Computed values

| Crystal | Space group | Case | Theory | Remark | Result |
|---|---|---|---|---|---|
| hexagonal ReB2 | P63/mmc | - | GGA-PBEsol | not checked against measurements | a-axis Drude plasma energy squared 20.8 eV²; squared Drude plasma frequency (ħω_p)² along c 71.3 eV² |
| substitutional As at a lattice site 0.8 Å below the stepped Ru(10$\bar{1}$5) surface | - | - | rev-vdW-DF2 | this method missed its lab check on pure metals | substitutional impurity formation energy (μ_As set by gaseous AsH$_{3}$ minus 3/2 H$_{2}$, μ_Ru by bulk solid Ru) -1.93 eV; segregation energy relative to the equivalent site 3.9 Å below the surface (negative if this site is favored) -1.93 eV |
| gaseous Mg(NMe2)(OH) | - | name: (dimethylamido)(hydroxo)magnesium | ωB97M-V//ωB97X-D3(BJ) | not checked against measurements | ionization energy without geometry relaxation 7.58 eV; adiabatic electron affinity 0.28 eV; anion vertical detachment energy 0.88 eV |
| GaN(0001) surface with 75% of the surface Ga sites terminated by OH and 25% by H$_{2}$O | - | band of the torsion of OH bonded to Ga (the 4th highest in wavenumber of 4 such; one mode per cell), computational cell 1.0 nm² in area | GGA-PBEsol | the slab has an unscreened polarization field | harmonic vibrational wavenumber ν̃ 392 cm^-1 |
| alpha-quartz SiO$_{2}$ | P3$_{2}$21 | Pb$_\text{Si}$, charge +1, spin 1/2, about C1 symmetry, nucleus: Pb with 4 O at 1.97 to 2.21 Å, part of the defect, 2.21 Å from the atom with the most spin | DD-PBE0 on HSE06 geometries | HSE06, which gave the structure, may spread the hole too far; the isotropic part lacks core polarization | isotropic ²⁰⁷Pb hyperfine coupling a -2.40 MHz; axial ²⁰⁷Pb hyperfine coupling b (A∥ = a + 2b) -16.5 MHz |
| amorphous HfO2 with 6.7 OH per nm² | - | reaction MoO2Cl2 → MoO2Cl* + Cl* at a full inhibitor layer of (dimethylamino)trimethylsilane (bound by SiMe3(NMe2) + H* → SiC3H9* + C2H7N; 2.5 per nm²), less one molecule per cell,, 1.19 nm² cell, gas at 10 Pa | transition-state theory on rev-vdW-DF2//r2SCAN+rVV10 | not checked against measurements; from a constrained structure, not a true saddle; one patch of a glass that a learned potential made; the product can fall back, so it assumes a further step that takes 1 s; with estimated vibrations | log₁₀ of the net reaction rate per surface site (s⁻¹) at 250 °C, side reactions ignored -1.0; log₁₀ of the net reaction rate per surface site (s⁻¹) at 400 °C, side reactions ignored -3.8; log₁₀ of the net reaction rate per surface site (s⁻¹) at 550 °C, side reactions ignored -5.6 |
| 3C-SiC | F-43m | Ba on C's site | r2SCAN with HSE06 band edges | - | (2+/+) defect level above the top of the valence band 1.71 eV; (2+/+) defect level below the bottom of the conduction band 0.52 eV |
| ZnMe2 adsorbed on amorphous Al2O3 with 7.2 OH per nm² | - | intact molecule, surface coverage 0.90 nm^-2 | r2SCAN+rVV10 | one small patch, and a learned potential made the glass; the surface is metastable, as it has a lower form | d$_{min}$(Zn_ads-O_surf) 2.35 Å; maximum change in Zn–C bond length upon adsorption 0.038 Å |
| HfCl$_{4}$⁻ formation from gaseous HfCl$_{4}$(OH$_{2}$) by electron-induced dipolar dissociation with loss of H$_{2}$O⁺ | - | - | PBE0-D3(BJ)//ωB97X-D3(BJ) | not checked against measurements | thermochemical onset at 0 K 11.87 eV |
| gaseous InMe(NH2) | - | name: amido(methyl)indium | CCSD(T)//ωB97X-D3(BJ) | not checked against measurements; a structure keeps a stray imaginary mode | adiabatic electron affinity 1.56 eV; anion vertical detachment energy 1.77 eV |
| gaseous BMe2(OiPr) | - | name: isopropoxydimethylborane | ωB97M-V//ωB97X-D3(BJ) | - | energy change of the cation on relaxation from the neutral geometry -0.70 eV |
| MeOH adsorbed on bare bixbyite In2O3(111) | - | coverage 0.56 per nm², intact | RPBE-D3//r2SCAN+rVV10 | - | adsorption energy (negative if bound) -0.83 eV |
| Al substituting for W in an amorphous HfO$_{2}$ capacitor with W(110) electrodes and 6.2 additional O atoms per nm² | - | electrode surface layer at interface 1, local coordination 2×O + 6×W, areal concentration 8.8×10¹³ cm⁻² | HSE | one site in one model | Bader partial charge of Al 1.82 e |
| gas-phase EI fragmentation NiBr$_{2}$ + e⁻ → [NiBr]⁺ + Br + 2e⁻ | - | - | ωB97M-V//ωB97X-D3(BJ) | not checked against measurements; a ground state's spin is unsure | thermochemical onset at 0 K 12.02 eV |
| reaction in water in which HF and H$_{3}$O⁺ jointly split the Ti–N bond of a Ti(OH)$_{3}$-NHTi(OH)$_{3}$ cluster mimicking an oxidized titanium nitride surface | - | 3 additional explicit water molecules, 1 M preassociated etchant, incoming ligand binds to the metal first | ωB97M-V/SMD//B3LYP-D4 | this method missed its lab check; the metal has fewer neighbors than in many solids, so may react far more easily than its film; the metal may hold too few waters; ωB97M-V's barriers on metals are below measured ones; forms with a further bridge, which can be much lower, were left out | gas-phase electronic component of the free-energy barrier at 25 °C 47.4 kJ/mol; continuum solvation correction ΔΔG_solv to the free-energy barrier at 25 °C -11.7 kJ/mol; ΔZPE‡ at 25 °C -12.1 kJ/mol; thermal enthalpy correction to ΔG‡ (excluding ZPE) at 25 °C 1.8 kJ/mol; entropic contribution (−TΔS‡) to the Gibbs free energy of activation at 25 °C -4.4 kJ/mol |
| AlZr$_{2}$ | I4/mcm | - | RPBE | not checked against measurements | electron-phonon mass enhancement parameter λ 0.578; transport electron-phonon coupling constant λ$_{tr}$ along a 0.561; λ$_{tr}$ along the c axis 0.620; ω$_{log}$ 13.7 meV |
| pristine Si(001)(2×1) | - | band of the rock of BH2 bonded to two Ge (one mode per cell) at the reacting site after the step BH3(g) → BH2* + H* (at the two atoms of one dimer (bare Ge and bare Ge)), computational cell 2.4 nm² in area | GGA-PBEsol | the product may have lower forms | harmonic vibrational wavenumber ν̃ 557 cm^-1 |
| gaseous Hf(NEtMe)3 | - | name: tris(ethylmethylamido)hafnium | ωB97M-V//ωB97X-D3(BJ) | not checked against measurements; more diffuse functions might bind the anion more | adiabatic electron affinity 0.07 eV; anion vertical detachment energy 0.17 eV |
| hydrogenated amorphous silicon-carbon alloy (a-SiC:H) with 42 at.% H (model composition Si$_{40}$C$_{44}$H$_{60}$) | - | reaction Si-CH3 + HF → Si-F + CH4 of one molecule with one Si-CH3 bond, for cleavage of one typical Si–C bond of length 1.86 Å, Si center bound to 4 C, departing C bound to 3 H and 1 Si, angles at C of 107°, 113° and 114° to the bond | rev-vdW-DF2 on r2SCAN+rVV10 geometries | the same calculation in r2SCAN+rVV10 missed its lab check on reaction energies; the glass is a bond-switching model | energy of reaction (referenced to the free gas and pristine glass, with the byproduct desorbed to the gas phase, negative when favorable) -1.51 eV |
| gas-phase ion-pair formation e⁻ + TiMeCl → TiCl⁺ + CH3⁻ + e⁻ | - | - | B2GP-PLYP-D3(BJ)//ωB97X-D3(BJ) | not checked against measurements | thermochemical onset at 0 K 9.71 eV |
| near-interface oxygen vacancy in a-Al$_{2}$O$_{3}$/a-SiO$_{2}$ | - | 0.9 Å into the amorphous SiO2 from interface 1, total charge 0, reaction: Si-Si + H2 → Si-H + H-Si | HISS | one path at one site in one model; not checked against measurements | ΔE$_{IS}$ vs. neutral site + H$_{2}$(g) 0.02 eV; E$_{TS}$ − E(site⁰) − E(H$_{2}$, gas) 2.87 eV; energy of the reaction-path end point relative to the neutral site and H$_{2}$ at infinite separation 0.86 eV |
| the reaction CO* → C* + O* on Al/Ni-terminated NiAl(110) precovered with 4.3 CO per nm² | - | 0.94 nm² cell | RPBE//rev-vdW-DF2 | not checked against measurements | Δ$_{r}$E for separately adsorbed species 0.13 eV |
| a-In–Ga–Zn–O with cation ratio In:Ga:Zn = 1:1:4 | - | Zn atom (neighbours O at 1.95, 1.96 and 1.98 Å; H at 1.70 Å; nearest metal Zn at 2.86 Å; 1.7 Å from the defect) at an O vacancy holding one H (charge +1; as H on metal; the missing O was bonded to 4 Zn; nearest metals Zn at 1.9 Å, Zn at 2.1 Å, Zn at 2.4 Å, Zn at 2.8 Å and Zn at 2.9 Å) | LAK ΔSCF on r2SCAN geometries | not checked against measurements; a learned potential made the glass; without the cell's charged background, about 0.2 eV higher per unit of positive charge | zinc 2p core-level binding energy minus its mean value in the film without defects 0.09 eV |
| otherwise H-covered Ge(110) | - | reaction SnCl4(g) → SnCl3* + Cl* (dissociative adsorption) at two bonded surface atoms (bare Ge and bare Ge), 1.36 nm² cell | HSE06-D3(BJ)//r2SCAN+rVV10 | not checked against measurements | reaction energy with the separated reactants as the zero of energy, to the product -2.69 eV |